tetragonal Zr$_{2}$TiCu in P4/mmm, tetragonal | HSE | volume: 18.8 Å³/atom
Cd2HgSTe2 in Imm2 | DFT-LDA | volume: 30.1 Å³/atom